Formula	Case	Theory	Remark	Result
the reaction Mo(CH2CHCH2)Cp(CO)2* → Mo(CH2CHCH2)Cp(CO)* + CO* on Mo(111)	-	harmonic transition-state theory on r2SCAN+rVV10//rev-vdW-DF2	the same calculation in rev-vdW-DF2 missed its lab check on barriers; an adsorbate's ring lies on the surface, and has nearly left its metal	log10 of the reverse rate constant in s⁻¹ at 300 °C, per site at unit coverages 4.1
decomposition of surface-bound WO(C₂H₅)Cl₃ to surface-bound WO(C₂H₄)Cl₃ and hydrogen adatom on W(110)	-	harmonic transition-state theory on rev-vdW-DF2	this method missed its lab check on barriers	log10 of the reverse rate constant in s⁻¹ at 300 °C, per site at unit coverages -1.0
the reaction AlH(CH3)2* → AlH(CH3)* + CH3* on Al-terminated θ-CuAl2(001) precovered with 2.2 dmap per nm²	1.83 nm² cell, dmap: 1-dimethylamino-2-propoxide	harmonic transition-state theory on RPBE//rev-vdW-DF2	the surface itself rearranges; the layer rearranges into a higher form than its reference, and a lower one may exist	log10 of the reverse rate constant in s⁻¹ at 300 °C, per site at unit coverages 1.9; log₁₀ of the reaction probability per gas-surface collision at 300 °C, without blocking by the layer -14.1
Ru(PF₃)₅(a) → Ru(PF₃)₄(a) + PF₃(a) on iodine-precovered ruthenium (0001) at 2.5 I nm⁻²	1.59 nm² surface supercell	harmonic transition-state theory on rev-vdW-DF2	this method missed its lab check on clean surfaces' barriers; an adsorbed state may be short-lived; the layer rearranges into a lower form than its reference; the layer has a lower arrangement that the search missed; the search may have missed a lower arrangement of the layer; the saddle is mainly another motion than the bond's breaking; further bonds break past the saddle	log10 of the reverse rate constant in s⁻¹ at 300 °C, per site at unit coverages -18.6
reaction Ti(NH3)CpCl* → Ti(NH3)(Cp)* + Cl* on N/Ti-terminated TiN(100)	-	harmonic transition-state theory on rev-vdW-DF2	this method missed its lab check on barriers; a lower minimum than the products' lies just after the saddle	log10 of the reverse rate constant in s⁻¹ at 300 °C, per site at unit coverages 12.7
I loss from SiI₂OH* to give SiIOH* and I* on the Si-terminated (101̄1) facet of hexagonal-phase MoSi₂	-	harmonic transition-state theory on r2SCAN+rVV10//rev-vdW-DF2	the same calculation in rev-vdW-DF2 missed its lab check on barriers; the surface itself rearranges; the barrier may be too low, as DFT didn't follow the whole path	log10 of the reverse rate constant in s⁻¹ at 300 °C, per site at unit coverages 5.3
NiCl₂* → NiCl* + Cl* on Ni/Si-terminated NiSi(111) with 3.5 preadsorbed N(CH₃)₂ per nm²	1.16 nm² surface supercell	harmonic transition-state theory on optB88-vdW//rev-vdW-DF2	the same calculation in rev-vdW-DF2 missed its lab check on clean surfaces' barriers; the layer rearranges into a higher form than its reference, and a lower one may exist	log10 of the reverse rate constant in s⁻¹ at 300 °C, per site at unit coverages 0.4; log₁₀ of the reaction probability per gas-surface collision at 300 °C, without blocking by the layer 0.0
bimolecular surface step from Al(CH₃CH(CH₂)CH₃)2* + RuF₅* to Al(CH₃CH(CH₂)CH₃)2F* + RuF₄* on RuAl(100) terminated by Al atoms	-	harmonic transition-state theory on rev-vdW-DF2	this method missed its lab check on barriers; only an estimate, as no saddle converged	log10 of the reverse rate constant in s⁻¹ at 300 °C, per site at unit coverages -11.1
HCOOH* + F* -> HCOO* + HF* on Ir (100)	-	harmonic transition-state theory on RPBE//rev-vdW-DF2	-	log10 of the reverse rate constant in s⁻¹ at 300 °C, per site at unit coverages 3.0
SiH₄* → SiH₃* + H* reaction on Ru-precovered (16.5 Ru/nm²) RuSi(110) of CsCl type with Ru/Si termination	0.97 nm² surface supercell	harmonic transition-state theory on optB88-vdW//rev-vdW-DF2	the same calculation in rev-vdW-DF2 missed its lab check on clean surfaces' barriers; the program warned about an electronic state; no saddle, as the path falls straight to the products; may be too fast, as any rise to the separated fragments isn't counted; a reactant or product has no intact minimum; further bonds break past the saddle	log10 of the reverse rate constant in s⁻¹ at 300 °C, per site at unit coverages 11.3
decomposition of surface-bound Al(CH₃)₂F to surface-bound Al(CH₃)₂ and fluorine adatom on Rh(100)	-	harmonic transition-state theory on rev-vdW-DF2	this method missed its lab check on barriers; only an estimate, as no saddle converged; a reactant or product has no intact minimum	log10 of the reverse rate constant in s⁻¹ at 300 °C, per site at unit coverages 9.1
Mo₃Si(110) surface reaction SiBr₄* → SiBr₃* + Br* (Si-terminated slab, 11.8 at./nm² of preadsorbed Si)	1.35 nm² surface supercell	harmonic transition-state theory on RPBE//rev-vdW-DF2	the surface itself rearranges; the saddle is mainly another motion than the bond's breaking	log10 of the reverse rate constant in s⁻¹ at 300 °C, per site at unit coverages -0.2
reaction Zr(Cp)* + H* → Zr* + CpH* on Al-terminated D023-ZrAl3(110)	-	harmonic transition-state theory on RPBE//rev-vdW-DF2	only an estimate, as no saddle converged	log10 of the reverse rate constant in s⁻¹ at 300 °C, per site at unit coverages 2.0
the reaction Si3H8* → SiH3SiH2* + SiH3* on Si-terminated PtSi(011) (axes b < a < c) precovered with 4.4 PF3 per nm²	1.58 nm² cell	harmonic transition-state theory on optB88-vdW//rev-vdW-DF2	the same calculation in rev-vdW-DF2 missed its lab check on clean surfaces' barriers; the surface itself rearranges; the layer rearranges into a higher form than its reference, and a lower one may exist; an adsorbed state may be short-lived; the layer rearranges into a lower form than its reference; the layer has a lower arrangement that the search missed; the search may have missed a lower arrangement of the layer; only an estimate, as no saddle converged; may be too fast, as any rise to the separated fragments isn't counted	log10 of the reverse rate constant in s⁻¹ at 300 °C, per site at unit coverages 4.5
the reaction Si3H8* → SiH3SiH2SiH2* + H* on Si-terminated NbSi2(10-12) precovered with 5.2 I per nm²	1.53 nm² cell	harmonic transition-state theory on optB88-vdW//rev-vdW-DF2	the same calculation in rev-vdW-DF2 missed its lab check on clean surfaces' barriers; the layer rearranges into a higher form than its reference, and a lower one may exist; the surface itself rearranges; no saddle, as the path falls straight to the products	log10 of the reverse rate constant in s⁻¹ at 300 °C, per site at unit coverages 5.9
reaction AlH(CH3)2* → Al(CH3)2* + H* on Al-terminated γ-TiAl(110) precovered with 4.4 N(CH3)2 per nm²	1.37 nm² surface supercell	harmonic transition-state theory on RPBE//rev-vdW-DF2	the layer rearranges into a higher form than its reference, and a lower one may exist	log10 of the reverse rate constant in s⁻¹ at 300 °C, per site at unit coverages 4.3; log₁₀ of the reaction probability per gas-surface collision at 300 °C, without blocking by the layer -13.0
Co(CO)₂(NO)(ads) → Co(CO)₂(ads) + NO(ads) on Co(0001)	-	harmonic transition-state theory on optB88-vdW//rev-vdW-DF2	the same calculation in rev-vdW-DF2 missed its lab check on barriers	log10 of the reverse rate constant in s⁻¹ at 300 °C, per site at unit coverages 10.3
surface reaction SiH₂Cl₂_ad → SiHCl₂_ad + H_ad on Si-terminated WSi₂(112) (tetragonal phase) in the presence of 14.5 coadsorbed O per nm²	1.24 nm² surface supercell	harmonic transition-state theory on r2SCAN+rVV10//rev-vdW-DF2	the same calculation in rev-vdW-DF2 missed its lab check on clean surfaces' barriers; the surface itself rearranges; the layer rearranges into a higher form than its reference, and a lower one may exist; an adsorbed state may be short-lived; the layer rearranges into a lower form than its reference; the layer has a lower arrangement that the search missed; the barrier may be too high, as the path starts above the reactants' lowest state; may include a further rebuilding of the surface	log10 of the reverse rate constant in s⁻¹ at 300 °C, per site at unit coverages -6.2
the reaction Hf(N(CH3)2)4* + H* → Hf(N(CH3)2)3* + HN(CH3)2* on Hf/N-terminated HfN(100)	-	harmonic transition-state theory on RPBE//rev-vdW-DF2	the saddle is only one stage's, and another may be higher; DFT didn't follow the whole path	log10 of the reverse rate constant in s⁻¹ at 300 °C, per site at unit coverages -3.7
dissociation of adsorbed SiCl₂ to adsorbed SiCl and Cl on Sc/Si-terminated ScSi(010) (unit cell with c < a < b)	-	harmonic transition-state theory on r2SCAN+rVV10//rev-vdW-DF2	the same calculation in rev-vdW-DF2 missed its lab check on barriers; a bond is so stretched that an adsorbate may be little more than its pieces; the saddle is mainly another motion than the bond's breaking	log10 of the reverse rate constant in s⁻¹ at 300 °C, per site at unit coverages 0.7